First-principles data

| crystal | space group | case | theory | result |
|---|---|---|---|---|
| tetragonal Ba$_2$ZnCu | P4/mmm | - | LDA | formation energy from the elements 0.03 eV/atom |
| monoclinic Pb$_6$SSe$_5$ | C2/m | -1% biaxial strain in the (100) plane | r²SCAN | strain-induced change in total energy 1.410 meV per atom; half-trace of the in-plane stress tensor (compression negative) -0.780 GPa |
| Mo3Ni2 | C2/m | on the lattice of Fe3Ni2 | AM05 | average DOS within approximately ±0.2 eV of the Fermi level 0.400 states/eV per atom |
| rhombohedral BaPdAgZn | R3m | - | PBEsol | cell volume per atom 23.9 Å3/atom |
| rhombohedral Rb$_2$CdSnCl$_6$ | R$\bar{3}$ | - | HSE06 | cell volume per atom 30.9 Å3/atom |
| LaZr2Ga2 | Fmmm | - | PBEsol | average DOS within approximately ±0.4 eV of the Fermi level 1.125 states/eV per atom; highest Gamma-point phonon wavenumber of the calculated cell 228.1 cm^-1 |
| orthorhombic CGe$_2$Si$_5$ | Pmm2 | - | GFN1-xTB (tight binding) | cell volume per atom 19.2 Å3/atom |
| hexagonal NbIrZn | P$\bar{6}$m2 | - | revTPSS | cell volume per atom 15.0 Å3/atom |